Computed values

Within HSE12, UIr6Ge6 (P6/mmm) (remark: not the ground state) is found to have a calculated band gap of 0.0 eV. Cs2CuMnI5Cl (Fmm2) (spins 120° spiral) was studied in hybrid DFT (HSE06), where its calculated band gap equals 1.0 eV. Within MVS, TiRh3 (Pm-3m) (+3.6% biaxial strain in the (110) plane) is found to have a calculated band gap of 0.0 eV. As measured, unstrained TiRh3 (Pm-3m) has a band gap of 0 eV (a metal, no gap). Hf3TiTa4Si4 (Amm2) (-3% uniaxial strain along [010], other dimensions held) was studied in hybrid DFT (HSE06), where its calculated band gap equals 0.0 eV. Zr2Si (Pnma) was studied in DFT-LDA, where its calculated band gap equals 0.0 eV. In experiments on Zr2Si (tetragonal, I4/mcm), the band gap is 0 eV (metallic, no gap). pyrite-type PtN2 (-0.5% biaxial strain in the (111) plane) was studied in DFT-LDA, where its calculated band gap equals 1.7 eV. Within DFT-LDA, TaN (P63/mmc) is found to have a calculated band gap of 0.0 eV. In the lab, TaN (ε, hexagonal, P-62m) shows a band gap of 0 eV (a metal, no gap). MoOBr2 (C2/m) (+3.6% biaxial strain in the (100) plane) was studied in hybrid DFT (HSE06), where its calculated band gap equals 0.0 eV. Within DFT (r2SCAN), TaV2 (Cmmm) is found to have a calculated band gap of 0.0 eV. When TaV2 (C-15, Fd-3m) is measured, the band gap is 0 eV (a metal, no gap). Within DFT (PBEsol), YSiNO2 (Imma) is found to have a calculated band gap of 2.4 eV. Zr4In2AlGa (Cmmm) (-2% biaxial strain in the (001) plane) was studied in hybrid DFT (HSE06), where its calculated band gap equals 0.0 eV. Ba2Si3O8 (P21) (+0.75% biaxial strain in the (001) plane) was studied in HSEsol+SOC, where its calculated band gap equals 6.1 eV.